* half-Heusler LaPdBi: r2SCAN heat of formation -1.10 eV/atom
* K₂AgAu (Pmma, No. 51): r2SCAN+rVV10 heat of formation -0.07 eV/atom
* orthorhombic zinc tin nitride (Pna2₁, No. 33): r2SCAN heat of formation -0.09 eV/atom
* antiperovskite tetramanganese nitride (Pm-3m, No. 221): r2SCAN heat of formation -0.31 eV/atom [measured: formation enthalpy -30.3 kcal/mol (298 K)]